Simulation summary

| Formula | Space group | System | Method | Remark | Result |
|---|---|---|---|---|---|
| Gd-doped wurtzite AlN with Gd on 8.33% of cation sites | - | biaxially strained (+2%) (0001) film, single Al44Gd4N48 SQS, coherent polarization reversal through the layered hexagonal phase | r2SCAN+rVV10 | this method missed its lab check; real films switch at far lower fields | intrinsic coercive field from the path's steepest slope (forward) 27.8 MV/cm; intrinsic coercive field from the path's steepest slope (backward) 27.7 MV/cm |
| β-Si3N4(0001) surface terminated with 6.0 OH nm⁻² and 6.0 NH nm⁻² | - | reaction O-H* + HfCl4 → O-HfCl3* + HCl, 1.50 nm² periodic slab model | r2SCAN+rVV10 | not checked against measurements; the slab has a lower form | reaction energy (from the separated reactants to the adsorbed products) -0.14 eV; reaction energy (from the separated reactants to the separated products) 0.27 eV; reaction energy (from the separated reactants to the separated products, with the surface annealed) -0.07 eV; desorption energy of the gaseous product 0.41 eV |
| alpha-diarsenic triselenide | - | P dopant on a Se site, Wyckoff position 4e, coordinated by 2 As at 2.41 Å on average | r2SCAN+rVV10 | - | distance from the P atom to its nearest neighbour, Se (charge +1) 2.29 Å; displacement of the P atom from the lattice site (charge +1) 0.37 Å; distance from the P atom to its nearest neighbour, As (charge 0) 2.33 Å; displacement of the P atom from the lattice site (charge 0) 0.48 Å; distance from the P atom to its nearest neighbour, As (charge -1) 2.29 Å; displacement of the P atom from the lattice site (charge -1) 0.40 Å |
| diamond-cubic Ge | Fd-3m | Hg on Ge's site, net spin 1 μB at charge -1 and 0 μB at charge -2 | r²SCAN | depends on the cell's size | mass-weighted displacement ΔQ between the charge states (-1/-2) 1.09 amu^½ Å; largest displacement of an atom between the charge states (-1/-2) 0.03 Å |
| rutile tin(IV) oxide | P42/mnm | N dopant on an O site, neutral defect, S = 1/2, directionally averaged | HSE06 (partly with r2SCAN force constants) + T-matrix and Boltzmann transport | the same calculation in r2SCAN missed its lab check; leaves out scattering by the defect's spin or reorientation | lattice thermal conductivity at 300 K (1e17 defects/cm³) 47.7 W/(m K); lattice thermal conductivity at 300 K (1e18 defects/cm³) 47.7 W/(m K); lattice thermal conductivity at 300 K (1e19 defects/cm³) 47.6 W/(m K); lattice thermal conductivity at 300 K (1e20 defects/cm³) 46.3 W/(m K); lattice thermal conductivity at 300 K (1e21 defects/cm³) 38.2 W/(m K) |
| SiH2(NHtBu)2 adsorbed on bare AlN(10-10) | - | molecular adsorbate, areal density 0.59 nm⁻² | r2SCAN+rVV10 | partly dissociated, with a bond stretched by over 18% | shortest bond from adsorbate N to surface Al 1.90 Å; shortest bond from adsorbate Si to surface N 1.75 Å; largest change in Si-N bond length on adsorption 0.452 Å; largest change in C-N bond length on adsorption 0.052 Å; largest change in Si-H bond length on adsorption -0.017 Å |
| the Σ51 (117)[1-10] symmetric tilt grain boundary in rock-salt MgO | - | - | r²SCAN | not checked against measurements | work of separation to the crystal's plain, relaxed faces 2.24 J/m²; work of cleaving the perfect crystal on the boundary's planes 4.29 J/m² |
| a free-standing (010) film of 10 cation layers cut from β (C2/m) Ga2O3 | - | indexed on a 12.2 × 3.0 × 5.8 Å cell, with 2 × (O replaced by 2 F) on each face per 69 Å² cell | r2SCAN+rVV10 | not checked against measurements | mean bond length of O bound to 3 cations (at the face with the higher vacuum level) 1.93 Å; mean Bader charge of O bound to 3 cations (at the face with the higher vacuum level) -1.25 e |
| AlIr | Pm-3m | Mg dopant on an Al site | GGA-PBEsol | not checked against measurements | formation energy relative to that of Mg's most stable site (extreme Ir-rich limit, where a native defect costs no energy) 0.00 eV; formation energy relative to that of Mg's most stable site (extreme Al-rich limit, where a native defect costs no energy) 0.00 eV; formation energy relative to that of Mg's most stable site (chemical potentials midway between their two extremes) 0.00 eV |
| amorphous In-Ga-Zn-O (In:Ga:Zn = 1:3:6) | - | Ga atom (bonded to 4 O; 3.90 Å from the defect) at interstitial H (charge +1; as a hydroxyl; nearest metals Ga at 2.4 Å, Zn at 2.6 Å, Zn at 2.7 Å, Zn at 2.8 Å and Ga at 3.2 Å) | r²SCAN | not checked against measurements; a learned potential made the glass; without the cell's charged background, about 0.2 eV higher per unit of positive charge; with the core hole its sign may differ | initial-state Ga 1s binding-energy shift (relative to its element's mean in the defect-free film) -0.17 eV; initial-state Ga 1s binding-energy shift (relative to the same atom without the defect) 0.13 eV |
| bare (101)-oriented anatase TiO2 surface | - | etch step COF2(g) → COF (on 1 O and 1 Ti) + F (on 1 Ti) (COF2 breaking its C-F bond), lateral cell size: 1.16 nm² | r2SCAN+rVV10 | not checked against measurements; the path starts from an adduct; the saddle covers only a later part of the step; the saddle covers only part of the step | reverse barrier 1.35 eV |
| HfZrO4 | Pc | F on O's site next to a vacancy of Zr, polar orthorhombic phase, Hf and Zr in alternate (001) planes, charge -1, on the O site with 2 Hf at 2.04 to 2.13 Å and 1 Zr at 2.17 Å | r²SCAN | such values missed their lab check, which had only other elements | initial-state Zr 3d binding-energy shift from the perfect crystal (one atom 3.8 Å from the defect's centre) -0.36 eV; initial-state Zr 3d binding-energy shift from the perfect crystal (one atom 4.2 Å from the defect's centre) -0.46 eV |
| bare Cu(111) | - | reaction RuO4 → RuO3* + O* at a full inhibitor layer of pyridine (bound by pyridine → C5H4N* + ½ H2; 4.7 per nm²), less one molecule per cell,, 1.48 nm² cell | r2SCAN+rVV10 | - | reacting Ru-O distance at the transition state 2.49 Å; reacting Ru-Cu distance at the transition state 2.64 Å; reacting O-Cu distance at the transition state 1.93 Å |
| BN | F-43m | Si on N's site, charge -1, no free-carrier scattering, 1e20 defects/cm³ | HSE06 (partly with r2SCAN force constants) + T-matrix and Boltzmann transport | the same calculation in r2SCAN missed its lab check on dopants that give free carriers | lattice thermal conductivity at 300 K (with only the defect's mass change) 648 W/(m K) |
| amorphous In-Ga-Zn oxide (In:Ga:Zn = 1:3:2) | - | O atom (bonded to 2 Ga and 1 Zn; 3.87 Å from the defect) at interstitial H (charge -1; as a hydroxyl; nearest metals Zn at 2.5 Å, In at 2.7 Å, Ga at 2.8 Å, In at 2.8 Å and In at 3.0 Å) | HSE06 on r2SCAN geometries | such values missed their lab check; a learned potential made the glass; metals trap two of the electrons, and in HSE06 such forms are almost never as stable as charge +1; includes a lasting rearrangement of the glass | quadrupole coupling C_Q of ¹⁷O 5.53 MHz |
| formation of the Br⁺ fragment ion from gaseous TiClBr3⁺ by neutral loss of TiClBr2 | - | - | ωB97M-V//ωB97X-D3(BJ) | not checked against measurements; unsure, as CCSD(T) disagrees | dissociation energy at 0 K 4.17 eV |